DFT results

Within HSE06//r2SCAN+rVV10, the reaction OH(surface) + HCl(g) → Cl(surface) + H2O(g) on restructured amorphous Al2O3 bearing OH groups, of which 5.4 per nm² have been replaced with chlorine (1.11 nm² slab cell) (remark: not checked against measurements; a rebuilt layer, which a real surface needn't reach; one patch of a glass that a learned potential made) is found to have a mean reaction energy (from 3.6 per nm² up to this coverage) of 0.37 eV. An O atom (bonded to 3 Ga; 3.38 Å from the defect) at an O vacancy holding one H (charge -1; as H on metal; the missing O was bonded to 1 In and 2 Ga; nearest metals In at 1.8 Å, Ga at 1.8 Å, Ga at 2.4 Å, Ga at 3.2 Å and Ga at 3.3 Å) in amorphous oxide with a metal composition of In:Ga:Zn = 1:4:1 was studied in HSE06 on r2SCAN geometries (remark: such values missed their lab check; a learned potential made the glass; metals trap two of the electrons, and in HSE06 such forms are almost never as stable as charge +1; the sign means little, as η is near 1), where its quadrupole coupling C_Q of ¹⁷O equals 4.26 MHz. the gas-phase dissociation Co(CO)(NO)(PMe3)⁺ → Co(CO)(NO)⁺ + PMe3 was studied in ωB97M-V//ωB97X-D3(BJ) (remark: not checked against measurements; spin-contaminated), where its dissociation energy at 0 K equals 2.41 eV. A C atom (bonded to 3 H and C; one of 6 alike) of intact adsorbed W(NtBu)2(NMe2)2 on pristine molybdenum (110) substrate (adsorbed at an areal density of 0.65/nm²) was studied in PBEsol ΔSCF on r2SCAN+rVV10 geometries (remark: its lab check passed, but had no case like this; partly dissociated, with a bond stretched by over 18%; at best metastable, as a reacted form is lower), where its core-level C 1s binding energy (from the Fermi level, calibrated to one measured line) equals 284.42 eV. An O atom (bonded to 2 In and 1 Ga; 3.72 Å from the defect) at an O vacancy holding one H (charge -1; as H on metal; the missing O was bonded to 3 In and 1 Zn; nearest metals In at 2.0 Å, In at 2.0 Å, Zn at 2.3 Å, In at 2.7 Å and Zn at 3.2 Å) in amorphous oxide with a metal composition of In:Ga:Zn = 4:2:3 was studied in HSE06 on r2SCAN geometries (remark: such values missed their lab check; a learned potential made the glass; it may ionize in a larger cell; metals trap two of the electrons, and in HSE06 such forms are almost never as stable as charge +1), where its quadrupole coupling C_Q of ¹⁷O equals 5.37 MHz. Within r2SCAN+rVV10, a single Cu atom adsorbed on a two-monolayer pseudomorphic Cu film on W(110) (remark: not checked against measurements; the search for paths was incomplete; a lower route may have been missed; it may sink or react before it hops; a saddle lies slightly off the traced path; the adatom is partly embedded, or the surface buckles under it; the added element's arrangement is assumed) is found to have a hopping diffusion barrier in the easiest direction of 0.330 eV. Within harmonic transition-state theory on RPBE//rev-vdW-DF2, the elementary step SiI3CH3(ad) → CH3(ad) + SiI3(ad) on HfSi(210) terminated by Si atoms (axis order b < c < a) (remark: it probably has a faster way to split; only an estimate, as no saddle converged) is found to have a log10 of the reaction probability per collision from the gas (300 °C) of -6.0. the reaction SiH4* + F* → SiH3* + HF* on Si-terminated MnP-type RhSi(011) (axes b < a < c) precovered with 10.1 F per nm² (slab cell with a surface area of 1.58 nm²) was studied in rev-vdW-DF2 (remark: this method missed its lab check on clean surfaces' barriers; the surface itself rearranges; the layer rearranges into a lower form than its reference; an adsorbed state may be short-lived; it may split as it lands; the layer has a lower arrangement that the search missed; the barrier may be too high, as the path starts above the reactants' lowest state; may include a further rebuilding of the surface), where its activation barrier from the separately adsorbed reactants equals 2.31 eV. Within r²SCAN, a Zn atom (bonded to 5 O; 3.25 Å from the defect) at interstitial H (charge -1; as a hydroxyl; nearest metals Zn at 2.4 Å, Zn at 2.4 Å, Ga at 2.5 Å, Zn at 2.9 Å and Zn at 3.1 Å) in amorphous Ga-Zn oxide (Ga:Zn = 1:2) (remark: not checked against measurements; a learned potential made the glass; metals trap two of the electrons, and in HSE06 such forms are almost never as stable as charge +1; includes a lasting rearrangement of the glass; without the cell's charged background, about 0.2 eV higher per unit of positive charge; with the core hole its sign may differ) is found to have an initial-state Zn 1s binding-energy shift (relative to its element's mean in the defect-free film) of -0.69 eV and an initial-state Zn 1s binding-energy shift (relative to the same atom without the defect) of -0.17 eV. a bilayer of MoSiGeN4 (N-Ge-N-Mo-N-Si-N from the bottom) on WSi2N4 sliding from AbBcBbA BcCaCcB to AbBcBbA CaAbAaC stacking (bottom-up stacking notation, uppercase anions, strained into a commensurate 1×1 cell) was studied in r2SCAN+rVV10 (remark: not checked against measurements), where its lattice constant equals 2.917 Å, its biaxial strain of the WSi2N4 layer equals 0.76 %, its biaxial strain of the MoSiGeN4 (N-Ge-N-Mo-N-Si-N from the bottom) layer equals -0.85 %, its magnitude of the electrostatic potential step across a lone MoSiGeN4 layer on this lattice equals 0.576 V, its change in the electrostatic potential step (vacuum above minus below) equals -223.8 mV and its switchable 2D polarization (half the magnitude of the change in the vertical dipole per area) equals 0.991 pC/m. The (C_O–La_Hf) defect complex in monoclinic HfO2 (O site type: 4 × Hf at mean 2.20 Å, spin polarization 1 μB at q = 0 and 0 μB at q = -1) was studied in DD-r2SCAN, where its mass-weighted displacement ΔQ between the charge states (0/-1) equals 2.83 amu^½ Å and its largest displacement of an atom between the charge states (0/-1) equals 0.14 Å. Within HSE06 on r2SCAN geometries, the P63mc phase of GaN incorporating 1.2×10²¹ Pb atoms per cm³ in place of 2.78% of its Ga atoms (neutral dopants in a periodic supercell, undoped r2SCAN lattice parameters, without SOC) (remark: not checked against measurements; the conduction band edge is ill-defined) is found to have a shift on doping of the lowest level into which the conduction band edge splits (majority spin) of -1.231 eV, a spectral weight of the lowest level into which the conduction band edge splits (majority spin) of 40 %, a shift on doping of the second-lowest level into which the conduction band edge splits (majority spin) of 0.440 eV and a spectral weight of the second-lowest level into which the conduction band edge splits (majority spin) of 60 %.